{"formula": "ScPd2AgGa2", "sg": "No. 164", "case": "neutral palladium vacancy, cell size N_atoms = 36", "xc": "HSE", "density of states within about 0.4 eV of the Fermi level [states/eV per atom]": 0.359}
{"formula": "Pt2Ni2GeSi", "sg": "No. 99", "xc": "HSE", "density of states within about 0.4 eV of the Fermi level [states/eV per atom]": 0.109}
{"formula": "Y6Sb5Se", "sg": "C2/m", "case": "neutral Y vacancy (site 2 of 2), 36-atom cell", "xc": "GGA-PBEsol", "density of states within about 0.4 eV of the Fermi level [states/eV per atom]": 0.227}
{"formula": "RuNiCu4", "sg": "No. 123", "xc": "r²SCAN", "density of states within about 0.4 eV of the Fermi level [states/eV per atom]": 0.746}
{"formula": "La2TiIr4P3", "sg": "P-4m2", "xc": "r²SCAN", "density of states within about 0.4 eV of the Fermi level [states/eV per atom]": 0.509}
{"formula": "Zr2Ru12Si7", "sg": "P-6", "xc": "SOGGA", "density of states within about 0.4 eV of the Fermi level [states/eV per atom]": 0.810}
{"formula": "CaY2AlO", "sg": "No. 123", "xc": "optB88-vdW", "density of states within about 0.4 eV of the Fermi level [states/eV per atom]": 0.449}
{"formula": "Ti2Rh", "sg": "No. 139", "xc": "r²SCAN", "density of states within about 0.4 eV of the Fermi level [states/eV per atom]": 0.567}